Calculated properties

Task: estimate the DFT (LDA) result for rock-salt MgSe [Fm3̄m].
Answer: average electronic part of the relative permittivity 6.641, orientationally averaged refractive index in the long-wavelength limit 2.577 and birefringence (ne − no) 0.000
As measured, MgSe (Fm-3m) has an electronic permittivity of 5.95 (rock-salt) and a refractive index of 2.44 (rock salt, at 589 nm).

Q: What does DFT (r2SCAN) give for SrCl₂ [P4₂/mnm]?
A: The average electronic part of the relative permittivity is 2.464, the orientationally averaged refractive index in the long-wavelength limit is 1.570 and the birefringence (ne − no) is 0.029.
Experiment gives SrCl2 (Fm-3m) a refractive index of 1.65 (at 589 nm). Experiment gives SrCl2 (fluorite, Fm-3m) an electronic permittivity of 2.7 (80 K).

Task: estimate the DFT-PBEsol result for wurtzite GaN [P63mc].
Answer: average electronic part of the relative permittivity 6.060 and orientationally averaged refractive index in the long-wavelength limit 2.462
In the lab, it shows an electronic permittivity of 5.35 (wurtzite, high-frequency) and a refractive index of 2.29 (300 K, infrared).

Task: estimate the PBE+D3(BJ) result for AlN [F4̄3m] (+1.6% biaxial strain in the (110) plane, other dimensions held).
Answer: average electronic part of the relative permittivity 4.651 and orientationally averaged refractive index in the long-wavelength limit 2.157
As measured, unstrained AlN (wurtzite, P63mc) has a refractive index of 2.15 (300 K, infrared). As measured, unstrained AlN (zinc blende, F-43m) has an electronic permittivity of 4.2.

Task: estimate the DFT-PBE result for ordered Sc₀.₅Al₀.₅N [P4/mmm] (+1% biaxial strain in the (001) plane) (remark: doubtful).
Answer: average electronic part of the relative permittivity 9.079

Task: estimate the AM05 result for sphalerite ZnTe (+0.75% biaxial strain in the (001) plane) (remark: doubtful).
Answer: average electronic part of the relative permittivity 9.191
When unstrained ZnTe (sphalerite, F-43m) is measured, the electronic permittivity is 7.28.

Task: estimate the DFT-PBE result for bromellite (BeO) (+3% uniaxial strain along [0001], other dimensions held).
Answer: average electronic part of the relative permittivity 3.108
Experiment gives unstrained BeO (wurtzite, P63mc) an electronic permittivity of 2.95.

Task: estimate the PBEsol+D3(BJ) result for WMoTe4 [P-6m2] (remark: doubtful).
Answer: average electronic part of the relative permittivity 18.81 and orientationally averaged refractive index in the long-wavelength limit 4.337